Simulation summary

We ran DFT-PBEsol on Al5NP3As(100) surface (space group Imm2, orthorhombic) (3.8 Å film) and found that its average nearest-neighbor distance ⟨d_NN⟩ is 2.179 Å, its distance between the top and bottom atomic planes of the slab is 4.670 Å and its smallest interatomic separation is 1.812 Å.
We ran DFT-r2SCAN on the (101) surface of Ta4Pt5Zn (space group P4/mmm) (5.6 Å film) and found that its average nearest-neighbor distance ⟨d_NN⟩ is 2.660 Å, its distance between the top and bottom atomic planes of the slab is 4.843 Å and its smallest interatomic separation is 2.627 Å.
When a (001) film of Ti2NbGe6 (about 14 Å thick ({0001} on the underlying hexagonal axes), with Hf for the outermost Ti) is calculated with DFT-PBEsol, the average nearest-neighbor distance ⟨d_NN⟩ is 2.674 Å, the geometric thickness (center to center of the outermost atoms) is 11.44 Å and the separation between a replacement atom and the closest atom in the rest of the thin film is 2.710 Å.
We ran DFT-r2SCAN on PdAuSn6Sb2(100) surface (space group C2, monoclinic) (17.4 Å film) and found that its average nearest-neighbor distance ⟨d_NN⟩ is 2.797 Å, its distance between the top and bottom atomic planes of the slab is 15.35 Å and its smallest interatomic separation is 2.725 Å.
We ran DFT-r2SCAN on V6Ga2C(101) surface (space group I4/mmm, tetragonal) (13.2 Å film) and found that its average nearest-neighbor distance ⟨d_NN⟩ is 2.146 Å, its distance between the top and bottom atomic planes of the slab is 11.92 Å and its smallest interatomic separation is 1.896 Å.
We ran DFT-r2SCAN on WSi(110) surface (space group P4/nmm, tetragonal) (11.2 Å film) and found that its average nearest-neighbor distance ⟨d_NN⟩ is 2.551 Å, its distance between the top and bottom atomic planes of the slab is 9.166 Å and its smallest interatomic separation is 2.519 Å.
When Ba3Sr2In4(10-11) surface (space group P-3m1, trigonal) (18.4 Å film) is calculated with DFT-r2SCAN, the average nearest-neighbor distance ⟨d_NN⟩ is 3.368 Å, the distance between the top and bottom atomic planes of the slab is 18.85 Å and the smallest interatomic separation is 2.893 Å.
We ran DFT-PBEsol on V4SiSe8(001) surface (space group F-43m, cubic) (10.0 Å film) and found that its average nearest-neighbor distance ⟨d_NN⟩ is 2.360 Å, its distance between the top and bottom atomic planes of the slab is 7.802 Å and its smallest interatomic separation is 2.330 Å.
When stannite Cu2CdSiTe4(100) surface (15.2 Å film) is calculated with DFT-PBEsol, the average nearest-neighbor distance ⟨d_NN⟩ is 2.534 Å, the distance between the top and bottom atomic planes of the slab is 15.41 Å and the smallest interatomic separation is 2.405 Å.
When BaPt4Si4(001) surface (space group I4/m, tetragonal) (6.9 Å film) is calculated with DFT-r2SCAN, the average nearest-neighbor distance ⟨d_NN⟩ is 2.473 Å, the distance between the top and bottom atomic planes of the slab is 5.522 Å and the smallest interatomic separation is 2.340 Å.
When the (110) surface of VCrIrSi (space group F-43m) (6.2 Å film) is calculated with DFT-PBEsol (remark: doubtful), the average nearest-neighbor distance ⟨d_NN⟩ is 2.467 Å, the distance between the top and bottom atomic planes of the slab is 4.363 Å and the smallest interatomic separation is 2.436 Å.
When TiNiCuAl(110) surface (space group F-43m, cubic) (10.4 Å film) is calculated with DFT-r2SCAN, the average nearest-neighbor distance ⟨d_NN⟩ is 2.492 Å, the distance between the top and bottom atomic planes of the slab is 8.430 Å and the smallest interatomic separation is 2.407 Å.
When a (101) slab of CoIn2 (about 8 Å thick, with Ni for the outermost Co) is calculated with DFT-PBEsol, the average nearest-neighbor distance ⟨d_NN⟩ is 2.569 Å, the geometric thickness (center to center of the outermost atoms) is 6.876 Å and the separation between a replacement atom and the closest atom in the rest of the thin film is 2.531 Å.
We ran DFT-PBEsol on Sc2Fe3Si(10-10) surface (space group P6_3/mmc, hexagonal) (8.5 Å film) and found that its average nearest-neighbor distance ⟨d_NN⟩ is 2.476 Å, its distance between the top and bottom atomic planes of the slab is 7.199 Å and its smallest interatomic separation is 2.290 Å.
We ran DFT-r2SCAN on the (11-20) surface of YScCu2Ga2 (space group P-3m1) (8.5 Å film) and found that its average nearest-neighbor distance ⟨d_NN⟩ is 2.590 Å, its distance between the top and bottom atomic planes of the slab is 6.539 Å and its smallest interatomic separation is 2.435 Å.
When Sc6Sn2O(111) surface (space group Fm-3m, cubic) (15.3 Å film) is calculated with DFT-r2SCAN, the average nearest-neighbor distance ⟨d_NN⟩ is 2.429 Å, the distance between the top and bottom atomic planes of the slab is 12.99 Å and the smallest interatomic separation is 2.211 Å.
When a (101) slab of Ta3WRu2 (about 9 Å thick ({310} on the underlying cubic axes), with Pt for the outermost Ru) is calculated with DFT-PBEsol, the average nearest-neighbor distance ⟨d_NN⟩ is 2.667 Å, the geometric thickness (center to center of the outermost atoms) is 8.019 Å and the separation between a replacement atom and the closest atom in the rest of the thin film is 2.685 Å.
We ran DFT-r2SCAN on Ag3Sn(100) surface (space group Imm2, orthorhombic) (9.4 Å film) and found that its average nearest-neighbor distance ⟨d_NN⟩ is 2.819 Å, its distance between the top and bottom atomic planes of the slab is 8.153 Å and its smallest interatomic separation is 2.713 Å.
We ran DFT-HSE06 on the (11-20) surface of BeZn3S2Se2 (space group R3m) (3.8 Å film) and found that its average nearest-neighbor distance ⟨d_NN⟩ is 2.212 Å, its distance between the top and bottom atomic planes of the slab is 2.583 Å and its smallest interatomic separation is 2.013 Å.
We ran DFT-r2SCAN on CoAuCuSn3(10-10) surface (space group P-3m1, trigonal) (3.5 Å film) and found that its average nearest-neighbor distance ⟨d_NN⟩ is 2.562 Å, its distance between the top and bottom atomic planes of the slab is 2.529 Å and its smallest interatomic separation is 2.506 Å.
When the (100) surface of Ga5P2As2Sb (space group C2) (17.9 Å film) is calculated with DFT-PBEsol, the average nearest-neighbor distance ⟨d_NN⟩ is 2.413 Å, the distance between the top and bottom atomic planes of the slab is 16.67 Å and the smallest interatomic separation is 2.326 Å.
We ran DFT-r2SCAN on LaNiSnSi(001) surface (space group Cmcm, orthorhombic) (4.3 Å film) and found that its average nearest-neighbor distance ⟨d_NN⟩ is 2.550 Å, its distance between the top and bottom atomic planes of the slab is 2.560 Å and its smallest interatomic separation is 2.259 Å.
We ran DFT-PBEsol on a (110) slab of SrCaMgP2 (about 8 Å thick (on the ordered crystal's own axes), with Hg for the outermost Ca) and found that its average nearest-neighbor distance ⟨d_NN⟩ is 2.615 Å, its geometric thickness (center to center of the outermost atoms) is 6.907 Å and its separation between a replacement atom and the closest atom in the rest of the thin film is 2.449 Å.
We ran DFT-r2SCAN on W3Ag(010) surface (space group Immm, orthorhombic) (4.4 Å film) and found that its average nearest-neighbor distance ⟨d_NN⟩ is 2.659 Å, its distance between the top and bottom atomic planes of the slab is 3.684 Å and its smallest interatomic separation is 2.510 Å.